DFT results

Q: What does r2SCAN give for monoclinic In2SnO5 [Cc, No. 9] (no spin)?
A: The volume per atom is 12.7 Å^3/atom.

Task: estimate the r2SCAN result for tetragonal TaGa2Ge2 [I4/mmm, No. 139].
Answer: volume per atom 18.5 Å^3/atom

Q: What does r2SCAN+rVV10 give for tetragonal Zr2AlSb2 [P-4c2, No. 116]?
A: The volume per atom is 24.1 Å^3/atom.

Q: What does r2SCAN give for triclinic Cu2HfO5 [P1, No. 1]?
A: The volume per atom is 11.8 Å^3/atom.